Simulation summary

According to GGA-PBEsol, LiNiTe2 in R-3m has a compression modulus of 44 GPa. According to SevenNet-l3i5 (machine-learned potential), orthorhombic ordered Ta$_{0.5}$Nb$_{1.5}$Ni in Fmm2 (on the lattice of TaW3Ni2) (remark: without LO-TO splitting) has a highest Γ-point phonon frequency of 392 cm⁻¹. According to GGA-PBEsol, tetragonal VRhGa in I4mm has a Debye temperature from elastic constants of 407.8 K. At the r²SCAN level, Sn3CSi6 in Cm shows a formation energy of 0.24 eV per atom.